bulk LaF3 crystal in P-3c1, etch reaction LaF3(s) + 3 iPrOH(g) → La(OiPr)3(g) + 3 HF(g) | ωB97M-V//r2SCAN+rVV10 (remark: only r2SCAN+rVV10 has a lab check's verdict) | net reaction energy per atom removed 6.64 eV